Simulation summary

Compound & Space group & Functional & Effective mass of electrons [mₑ] \\
\hline
YGaO3 & R3c & LDA & 0.48 \\
Na2 Si1 Te4 Zn1 & I-4, tetragonal & r²SCAN & 1.31 \\